## full-Heusler Co2FeSi, (001) biaxial strain, ε∥ = +2.25%, ε⊥ = 0
GGA-PBEsol results
magnetization M: 1.4 μB per atom
observed: unstrained Co2FeSi (L2_1 Heusler, Fm-3m): saturation moment per atom = 1.5 μB

## L10 MnPd (space group P4/mmm), uniaxial ε_[001] = +3%, ε⊥ = 0
HSE results
magnetization M: 0.0 μB per atom